DFT results

Cu₃K₂P₄O₁₂F₄ (space group P2₁/c) by r²SCAN → nearest-neighbour bond length d(P–O) 1.51 Å, nearest-neighbour bond length d(P–F) 1.57 Å, nearest-neighbour bond length d(Cu–O) 1.91 Å, nearest-neighbour bond length d(K–O) 2.70 Å